interstitial H near the interface of SiO2 on the polar faces of GaN, 3.6 Å into the amorphous SiO2 from interface 2, the N face, (000-1), of GaN against SiO2, bonded to 1 O at charge +1, bonded to 1 Ga at charge -1 by DFT (r2SCAN) (remark: one site in one model; shallow levels aren't counted) → stable charge state across the GaN band gap 1 e